Calculated properties

Cp2MoH2-exposed amorphous SiO2 (4.1 OH·nm⁻²) carrying O-MoH(C5H5)2* from reaction with O-H*, with H2 released, reaction MoH(C5H5)2* + H2 → MoH2(C5H5)2* + H* (with that H on an atom that held the fragment, and then MoC10H12 leaves to the gas), 10 Pa gas pressure, 1.45 nm² cell by transition-state theory on ωB97M-V//r²SCAN+rVV10 (remark: not checked against measurements; one patch of a glass that a learned potential made; the precursor's own reaction is doubtful; the slab has a lower form) -> Arrhenius desorption energy E_des of the gaseous product, T = 250 °C 1.12 eV, log10(k_des/s⁻¹) of the gaseous product at 250 °C 7.9
4H-SiC(0001), with one H on each top Si atom, reaction Si-H* + Hf(MeCp)2Me(OMe) → Si-Me* + HfH(MeCp)2(OMe) (Hf(MeCp)2Me(OMe) = methoxo(methyl)bis(methylcyclopentadienyl)hafnium), 0.98 nm² cell by ωB97M-V//r²SCAN+rVV10 (remark: r2SCAN+rVV10 missed its lab check on barriers; a lower path may exist; on the hexagonally stacked one of this polytype's two terraces) -> transition-state energy relative to the adsorbed state 2.51 eV, ΔE‡ relative to the separated reactants 1.73 eV
bare TiN(100), Mo(CO)6 adsorbed on a full inhibitor layer of pyridine (bound by pyridine → C5H4N* + ½ H2; 4.5 per nm²), 1.78 nm² cell by r²SCAN+rVV10 (remark: not checked against measurements; its electronic state is in doubt) -> non-dissociative adsorption energy (negative if bound) -0.45 eV
clean ruthenium (0001) surface, reaction C8H18O3P* + H2O → OctPO3H2 + OH* at a full inhibitor layer of octylphosphonic acid (bound by OctPO3H2 → PC8H18O3* + ½ H2; 5.7 per nm²), 10 Pa gas pressure, 1.57 nm² cell by transition-state theory on optB88-vdW//r²SCAN+rVV10 (remark: r2SCAN+rVV10 missed its lab check on layers' densities and losses; a higher saddle may lie on the way; other bonds change too) -> log kb (base 10, backward reaction, s⁻¹) at 250 °C 12.1, log10 of the reactive sticking coefficient at 250 °C -25.8
amorphous HfO2 with 6.7 OH per 100 Å² of surface, reaction Hf(NMe2)4 → HfC8H24N4(H)* (in which the surface's O-H bond parts, with what it took from the surface in brackets; Hf(NMe2)4 = tetrakis(dimethylamido)hafnium) at a full inhibitor layer of butyltrihydroxysilane (bound by Si(nBu)(OH)3 + OH* → SiC4H11O3* + H2O; 4.2 per nm²), 1.19 nm² surface unit cell by ωB97M-V//r²SCAN+rVV10 (remark: not checked against measurements; one patch of a glass that a learned potential made; the reference layer relaxed to a lower form) -> energy of the adsorbed products relative to the separated reactants -1.37 eV
amorphous Al2O3 with 7.2 OH per 100 Å² of surface, reaction O-H* + SiMe3(NMe2) → O-SiMe3* + HNMe2 (SiMe3(NMe2) = (dimethylamino)trimethylsilane), 10 Pa gas pressure, 1.11 nm² cell by transition-state theory on optB88-vdW//r²SCAN+rVV10 (remark: not checked against measurements; one patch of a glass that a learned potential made; the slab has a lower form) -> Arrhenius desorption energy E_des of the gaseous product, T = 250 °C 0.82 eV, log10(k_des/s⁻¹) of the gaseous product at 250 °C 9.4
amorphous Si3N4 with 4.3 NH2 and 4.3 NH per nm², carrying the product of N-H* + Ru(cymene)(chd) → N-Ru(cymene)(chd·H)*, reaction Ru(cymene)(chd·H)* + H2 → Ru(chd·H)(H2)* + cymene (with the co-reactant's H-H bond parted), 10 Pa gas pressure, 1.16 nm² cell by transition-state theory on rev-vdW-DF2//r²SCAN+rVV10 (remark: not checked against measurements; a lower path may exist; crowded by its periodic images; its edge-sharing tetrahedra may be unusually reactive; one patch of a glass that a learned potential made; the reference surface relaxed to a lower form; the saddle covers only part of the step; the slab has a lower form; the surface rearranged as it relaxed; with estimated vibrations) -> log10(net TOF / s⁻¹) at 150 °C, without competing reactions -6.6, log10(net TOF / s⁻¹) at 250 °C, without competing reactions -4.8, log10(net TOF / s⁻¹) at 350 °C, without competing reactions -3.6, log10(net TOF / s⁻¹) at 450 °C, without competing reactions -2.7
clean tungsten (110) surface, reaction ZrCp(NMe2)3 → Zr(C5H5)(NMe2)2* + NMe2* (ZrCp(NMe2)3 = (cyclopentadienyl)tris(dimethylamido)zirconium) at a full inhibitor layer of (dimethylamino)trimethylsilane (bound by SiMe3(NMe2) → SiC5H14N* + ½ H2; 2.0 per nm²), 1.48 nm² surface unit cell by optB88-vdW//r²SCAN+rVV10 (remark: not checked against measurements; a product has no bond to the surface, and might desorb; the inhibitors move aside, over an unknown barrier) -> energy of the adsorbed products relative to the separated reactants 0.31 eV
bare Cu(111), reaction C4H7O2* + H2 → nPrCOOH + H* at a full inhibitor layer of butanoic acid (bound by nPrCOOH → C4H7O2* + ½ H2; 6.1 per nm²), 1.48 nm² cell, gas at 10 Pa by transition-state theory on r²SCAN+rVV10 (remark: this method missed its lab check on layers' densities and losses) -> Arrhenius Ea of the reaction from the adsorbed state at 250 °C 0.64 eV, log10(ν / s⁻¹) of the reaction out of the adsorbed state at 250 °C 12.9, decadic logarithm of the rate coefficient in s⁻¹ for reaction out of the adsorbed state at 250 °C 6.8, log kb (base 10, backward reaction, s⁻¹) at 250 °C 7.3, Arrhenius desorption energy E_des of the gaseous product, T = 250 °C 0.56 eV, log10 of the attempt frequency for desorption of the volatile product in s⁻¹ at 250 °C 18.3
Mo native oxide, modeled as a-MoO3 with 4.1 OH/nm², reaction C4H9S* + H2 → BuSH + H* at a full inhibitor layer of butanethiol (bound by BuSH + OH* → C4H9S* + H2O; 4.1 per nm²), 10 Pa gas pressure, 1.46 nm² cell by transition-state theory on optB88-vdW//r²SCAN+rVV10 (remark: r2SCAN+rVV10 missed its lab check on layers' densities and losses; a lower path may exist; one patch of a glass that a learned potential made) -> Arrhenius Ea of the reaction from the adsorbed state at 250 °C 1.40 eV, decadic logarithm of the rate coefficient in s⁻¹ for reaction out of the adsorbed state at 250 °C -3.1, log kb (base 10, backward reaction, s⁻¹) at 250 °C 10.7, log10 of the reactive sticking coefficient at 250 °C -15.7
amorphous WO3 with 4.1 OH per nm² (a model of tungsten's native oxide), carrying the product of O-H* + Ru(C6H6)(chd) → O-Ru(C6H6)(chd·H)*, reaction Ru(C6H6)(chd·H)* + H2 → Ru(chd·H)(H2)* + C6H6 (with the co-reactant's H-H bond parted), 1.46 nm² cell by optB88-vdW//r²SCAN+rVV10 (remark: not checked against measurements; one patch of a glass that a learned potential made) -> reaction energy from the separated reactants to the separated products 0.25 eV